First-principles data

Formula	Symmetry	System	Functional	Remark	Result
Cu (copper)	Fm-3m	Bi impurity on the (111) surface, Bi_Cu substitution in the A-step edge row, unreconstructed (557) vicinal with 12.4 Å wide terraces, 1 Bi per 7.6 Å of step	DFT (PBEsol)	-	height above the unrelaxed step edge 0.40 Å; offset from the unrelaxed step edge towards the lower terrace 0.19 Å; shortest Bi-Cu distance 2.65 Å
protonolysis reaction Rh(CH3O)2F4(g) + CH3OH(g) → Rh(CH3O)3F3(g) + HF(g)	-	-	ωB97X-D3(BJ)	-	Rh-O distance (new bond in the first product) 1.94 Å; Rh-O Mayer bond order (new bond in the first product) 0.76; Hirshfeld charge on the Rh in the first product 0.67 e; H-F distance (new bond in the second product) 0.93 Å; H-F Mayer bond order (new bond in the second product) 0.97
clean m-HfO2(-111)	-	F atom (in F4Ta; bonded to Ta; one of 2 alike) of reacted TaF5 (split into F4Ta (on Hf and O) and F (on Hf)), coverage = 0.76/nm2	r2SCAN ΔSCF on r2SCAN+rVV10 geometries	not checked against measurements; other products may be lower	core-level F 1s binding-energy shift (relative to F bonded to Ta in gaseous TaF5, a mean over 5 such atoms) -3.11 eV; initial-state part of the F 1s shift (relative to F bonded to Ta in gaseous TaF5, a mean over 5 such atoms) -1.59 eV; final-state (screening) part of the F 1s shift (relative to F bonded to Ta in gaseous TaF5, a mean over 5 such atoms) -1.52 eV
polar orthorhombic (Pca21) Hf0.5Zr0.5O2 with Y on 6.25% of the cation sites and Ta on 6.25% of the cation sites	-	(001) film at +2% biaxial strain, one quasi-random Hf14Zr14Y2Ta2O64 cell, uniform polarization reversal with oxygen crossing the cation planes, through Pbcm	r2SCAN+rVV10	-	mean travel of the anions relative to the cations 0.735 Å; effective charge of an anion over its travel -2.09 e
Ge impurity at the Mo(110)/bcc-Ta(110) coincidence-site-lattice interface	-	1 solute per 0.63 nm², 9:8 surface unit cell match, twist angle 19.5°, Ta strain 1.1% and 1.1%	RPBE	the same calculation in r2SCAN missed its lab check; an idealized interface, with no sites tried inside the Ta; an atom of the conductor has entered the other material	Rice-Wang change in the work of separation per solute atom (negative if embrittling) (solute on the Mo fracture surface) -1.40 eV
amorphous In-Zn oxide (In:Zn = 1:3)	-	Zn atom (bonded to 4 O; 2.35 Å from the defect) at interstitial H (charge -1; as a hydroxyl; nearest metals Zn at 2.3 Å, Zn at 2.4 Å, Zn at 2.4 Å, In at 2.7 Å and Zn at 2.8 Å)	r2SCAN meta-GGA	not checked against measurements; a learned potential made the glass; it may ionize in a larger cell; metals trap two of the electrons, and in HSE06 such forms are almost never as stable as charge +1; includes a lasting rearrangement of the glass; without the cell's charged background, about 0.2 eV higher per unit of positive charge; with the core hole its sign may differ	initial-state Zn 1s binding-energy shift (relative to its element's mean in the defect-free film) 0.01 eV; initial-state Zn 1s binding-energy shift (relative to the same atom without the defect) 0.32 eV
Al vacancy near the interface of Al0.5Ga0.5N strained in-plane to the GaN(0001) lattice	-	6.0 Å deep in Al0.5Ga0.5N, from interface 2 (N-polar (000-1) GaN against Al0.5Ga0.5N), 4-fold N coordinated	HSE06 hybrid DFT	one site in one model; shallow levels aren't counted; the defect moves or rebonds away from this site	stable charge with the Fermi level at the VBM of GaN 3 e; stable charge with the Fermi level at the CBM of GaN -3 e
Zr in place of one Si atom 0.6 Å below the Co/Si-terminated CoSi(100) surface	-	-	BEEF-vdW on rescaled rev-vdW-DF2 geometries	the same calculation in rev-vdW-DF2 missed its lab check on pure metals	segregation energy (from the like site 4.4 Å deep, negative if this site is favored) -1.08 eV
non-crystalline SiO2 on top of a single MoS2 monolayer	-	Mo atom (bonded to 5 S at 2.35 to 2.39 Å; 2.4 Å from the defect's centre; 3.0 Å into the monolayer MoS2 from the other interface) at an S vacancy (charge -1; spin moment 1 μB; 1.5 Å into the monolayer MoS2 from the interface) in a stack	r2SCAN ΔSCF on HSE06+D3(BJ) geometries	atoms' shifts narrowly missed their lab check; one small model of the interface; the mean of any spin-split line; includes a wider rearrangement of the stack; atoms move off their sites	core-level Mo 3d binding-energy shift (relative to the same atom without the defect) -0.78 eV
the reaction HF* + O* → OH* + F* on Pt(111)	-	-	harmonic transition-state theory on rev-vdW-DF2	this method missed its lab check on barriers	log10 of the forward rate constant in s⁻¹ (200 °C, per site at unit coverages) 5.2; log10 of the forward rate constant in s⁻¹ (300 °C, per site at unit coverages) 6.3; log10 of the forward rate constant in s⁻¹ (400 °C, per site at unit coverages) 7.1
Ir(MeCp)(chd) adsorbed on Ir(211) precovered with 7.7 CO per nm²	-	1.82 nm² cell, chd: 1,3-cyclohexadiene	r2SCAN+rVV10//rev-vdW-DF2	the same calculation in rev-vdW-DF2 missed its lab check on clean surfaces; an adsorbate's ring lies on the surface, and has nearly left its metal; an adsorbed state may be short-lived	change in adsorption energy from the clean surface (positive if weaker) 3.22 eV
amorphous InGaZnO4 with 6.9 OH per nm²	-	band of the antisymmetric deformation of CH3 bonded to C (4 modes per cell) at the reacting site before the step O-AlMe(OiPr)* + H2O → O-Al(OH)(OiPr)* + CH4 (earlier: AlMe2(OiPr) monomer binds at O-H and loses Me as CH4), 1.2 nm² cell	DFT (PBEsol)	not checked against measurements; one small patch, and a learned potential made the glass	infrared intensity (per cell, field normal to the surface) 6.5 km/mol
layered hexagonal (held flat) AlN with Fe on 16.7% of the cation sites	-	stress-free, one quasi-random Al40Fe8N48 cell	r2SCAN meta-GGA	not checked against measurements; an electronic state is unsure	lattice constant a 3.321 Å; lattice constant c 4.164 Å
baddeleyite (zirconia)	-	V_O-Sr_Zr pair, charge -1, spin 1/2, on the O site with 3 Zr at a mean 2.09 Å, about C1 symmetry, nucleus: Sr with 6 O at 2.29 to 2.53 Å, part of the defect, 3.78 Å from the atom with the most spin	r2SCAN on HSE06 geometries	-	quadrupole coupling eQVzz/h of ⁸⁷Sr 98.7 MHz; net spin on the atom (in its Voronoi cell) 0.146 electrons
TDMAS/bare Ta(110)	-	adsorbed without dissociation, 0.81/nm²	r2SCAN+rVV10	this method missed its lab check; partly dissociated, with a bond stretched by over 18%; at best metastable, as a reacted form is lower in r2SCAN+rVV10	adsorption energy (negative if bound) -2.16 eV
H interstitial in amorphous SnO2	-	-	HSE06 hybrid DFT	a learned potential made the glass; not checked against measurements; the RPA puts such levels lower in energy; some of its traps are shallow in r2SCAN, and may ionise in a larger cell	standard deviation over samples of the transition level (+1/-1, between each charge's most stable site) 0.13 eV
ligand-exchange pathway from PtHF5 + BH3 to PtH2F4 + BH2F in the gas phase	-	-	ωB97X-D3(BJ)	-	Pt-H distance (new bond in the first product) 2.15 Å; Pt-H Mayer bond order (new bond in the first product) 0.00; Hirshfeld charge on the Pt in the first product 0.69 e; B-F distance (new bond in the second product) 1.32 Å; B-F Mayer bond order (new bond in the second product) 1.21; Hirshfeld charge on the B in the second product 0.26 e
cubic diamond (carbon)	-	V_C-Si_C pair, charge +1, spin 1/2, about C2h symmetry, nucleus: Si with 6 C at 1.98 to 2.00 Å, part of the defect, 1.98 Å from the atom with the most spin	PBEsol on HSE06 geometries	the isotropic part lacks core polarization	isotropic ²⁹Si hyperfine coupling a 38.0 MHz; axial ²⁹Si hyperfine coupling b (A∥ = a + 2b) 0.61 MHz
[Rh(C6H5N3)(H2O)5]3+ (solvent: water)	-	octahedral, singlet, ligand bound by 1 ring N, protonated at ring N; ligand, in any protonation state: benzotriazole	B3LYP-D4/C-PCM with no outer waters	-	O-H bond length of the most positive H 0.976 Å; zero-point energy 635.1 kJ/mol; coordination number of Rh 6
amorphous In-Ga oxide (In:Ga = 1:5)	-	O atom (neighbours Ga at 1.80 Å (which has 4 O), Ga at 1.83 Å (4 O), Ga at 2.00 Å (5 O)), defect-free, quenched sample 7, 1 eV broadening, energy scale calibrated to ZnO's measured peak	LAK with a full core hole on r2SCAN geometries	such values missed their lab check; a learned potential made the glass	onset of the O K-edge absorption (where the cross-section reaches 0.25 Mb) 532.89 eV; centroid of the O K-edge absorption (over 528 to 548 eV) 539.03 eV; peak energy of the O K-edge absorption (1st of 4 peaks) 534.7 eV; peak energy of the O K-edge absorption (2nd of 4 peaks) 536.1 eV; peak energy of the O K-edge absorption (3rd of 4 peaks) 539.3 eV; peak energy of the O K-edge absorption (4th of 4 peaks) 544.1 eV
clean Si(001)-2×1 at an in-plane strain of −3.0%	-	reaction Bi (adatom) + Si (top layer) → Bi (top layer) + Si (adatom) (an adatom's exchange into the top layer), surface supercell of 2.22 nm²	r2SCAN+rVV10	not checked against measurements	reaction energy 0.05 eV; reaction energy (to the product, at the best site found) -0.13 eV
CO adsorbed on Si-terminated tetragonal WSi2(112) precovered with 9.6 CO per nm²	-	1.24 nm² cell	rev-vdW-DF2	the surface itself rearranges; an adsorbed state may be short-lived; the layer has a lower arrangement that the search missed; the search may have missed a lower arrangement of the layer; may include a further rebuilding of the surface; the layer is metastable	shortest bond from adsorbate C to surface W 2.02 Å; C-O bond length within the adsorbate 1.17 Å
Ir in place of one Ti atom 4.5 Å below the Ti(0001) surface	-	-	RPBE on rescaled rev-vdW-DF2 geometries	the same calculation in rev-vdW-DF2 missed its lab check on pure metals; magnetic, but relaxed without spin	substitution energy (Ir taken from solid Ir, Ti returned to solid Ti) -1.35 eV
AlN(10-10), with one OH on each top Al and one H on each top N	-	gain peak (mostly the antisymmetric deformation of CH3 bonded to N) in the infrared difference spectrum (after less before, reacting groups only, field normal to the surface, 20 cm-1 line width) of the step O-H* + Hf(NMe2)4 → O-Hf(NMe2)3* + HNMe2, 0.9 nm² cell	r2SCAN+rVV10	not checked against measurements; noisy force constants; the product may have lower forms	infrared intensity gained (per cell, as that of one line of the same height) 5.8 km/mol
Al3Sc (scandium trialuminide)	Pm-3m	freestanding (111) thin film (t = 0.71 nm), thickness: 3 atomic layers, top-side adsorbate: ordered N at 3.5 atoms/nm², temperature: 300 K, transport direction: [1-21]	RPBE on rescaled r2SCAN geometries	not checked against measurements; for the clean film: very sensitive to the Fermi level	ratio to the clean film's ballistic conductance (along the same crystal direction) 1.53
reaction Ru(Me-amd)2(CO)2* + H* → Ru(Me-amd)(CO)2* + HMe-amd* on Ru(0001) precovered with 10.1 H per nm²	-	1.59 nm² cell, HMe-amd: N,N'-dimethylacetamidine, Me-amd: N,N'-dimethylacetamidinate	optB88-vdW//rev-vdW-DF2	the same calculation in rev-vdW-DF2 missed its lab check on clean surfaces' barriers; the search may have missed a lower arrangement of the layer; the barrier may be too low, as DFT didn't follow the whole path	activation barrier from the separately adsorbed reactants 1.38 eV
amorphous In-Zn mixed oxide with a molar In-to-Zn ratio of 1:2	-	O atom (neighbours Zn at 1.95 Å (which has 4 O), In at 2.09 Å (6 O), Zn at 2.18 Å (5 O), In at 2.19 Å (5 O)), quenched sample no. 4, free of defects	LAK ΔSCF on r2SCAN geometries	not checked against measurements; a learned potential made the glass	core-level O 1s binding-energy shift (relative to its element's mean in the defect-free film) -0.46 eV
Ce-doped tetragonal ZrO2 (P42/nmc) with 12.5% of the cation sites substituted	-	εxx = εyy = 0% referred to the polar phase's (001) plane, this phase's own lowest-energy orientation, one SQS realization, Zr28Ce4O64	HSE06 on r2SCAN+rVV10 geometries	the same calculation in r2SCAN+rVV10 missed its lab check	energy relative to the polar Pca21 film 20.3 meV per formula unit
first transition state in the aqueous cleavage of the Si-O bond of Si(OH)2-O in the ring Si(OH)2O(SiH2O)4 (a cluster model of SiO2) by HF with HCl	-	3 further explicit waters, etchant at 1 mol/L, its parts already together, associative path; at this point: Si-F forms and H transfer	B3LYP-D4/C-PCM	-	Si-O distance (bond to the leaving group) 1.690 Å; magnitude of the imaginary frequency 174 cm-1; Si-F distance (forming bond) 2.116 Å; angle between the forming bond and the bond to the leaving group 177 degrees
SiO2 on Si0.75Ge0.25(110) strained to Si	-	Si atom (bonded to 1 O at 1.87 Å and 3 Si at 2.34 to 2.38 Å; 2.5 Å from the defect's centre; 0.8 Å into the Si0.75Ge0.25 from the interface) at interstitial H (charge +1; 1.2 Å into the amorphous SiO2 from the interface) in a stack	PBEsol ΔSCF on HSE06 geometries	atoms' shifts narrowly missed their lab check; one small model of the interface; the frozen core made Si's shifts 12% too large in test molecules	core-level Si 2p binding-energy shift (relative to the same atom without the defect) 0.62 eV; initial-state part of the Si 2p shift (relative to the same atom without the defect) 0.89 eV; final-state (screening) part of the Si 2p shift (relative to the same atom without the defect) -0.27 eV
OH-terminated amorphous SiO2 (4.1 OH nm⁻²)	-	reaction (O)2BCl* + H2O → (O)2B(OH)* + HCl (co-reactant's ligand exchange; following O-H* + BCl3 → O-BCl2* + HCl and then O-H* + O-BCl2* → (O)2BCl* + HCl; the grafted B is bonded to two O of the surface), simulation cell of area 1.45 nm²	transition-state theory on rev-vdW-DF2//r2SCAN+rVV10	r2SCAN+rVV10 missed its lab check on barriers; one patch of a glass that a learned potential made	log10 of the rate of crossing the barrier in s⁻¹ (from the gas at 1 Torr, per free site, 100 °C) 1.2; log10 of the rate of crossing the barrier in s⁻¹ (from the gas at 1 Torr, per free site, 200 °C) 1.1; log10 of the rate of crossing the barrier in s⁻¹ (from the gas at 1 Torr, per free site, 300 °C) 0.9; log10 of the rate of crossing the barrier in s⁻¹ (from the gas at 1 Torr, per free site, 400 °C) 0.9; log10 of the rate constant of crossing the barrier in s⁻¹ (from the adsorbed state, 100 °C) 8.5; log10 of the rate constant of crossing the barrier in s⁻¹ (from the adsorbed state, 200 °C) 9.3
a-In–Ga–Zn–O with cation ratio In:Ga:Zn = 2:1:2	-	O atom (neighbours Zn at 1.96 Å (which has 4 O), Ga at 2.04 Å (5 O), In at 2.11 Å (6 O), Zn at 2.24 Å (5 O); 3.94 Å from the defect) at an O vacancy holding two H (charge 0; as two H on metals; the missing O was bonded to 2 In and 1 Zn; nearest metals Zn at 2.0 Å, In at 2.1 Å, Zn at 2.9 Å, In at 3.1 Å and Zn at 3.4 Å)	r2SCAN meta-GGA	not checked against measurements; a learned potential made the glass; includes a lasting rearrangement of the glass; with the core hole its sign may differ	initial-state O 1s binding-energy shift (relative to its element's mean in the defect-free film) -0.24 eV; initial-state O 1s binding-energy shift (relative to the same atom without the defect) 0.53 eV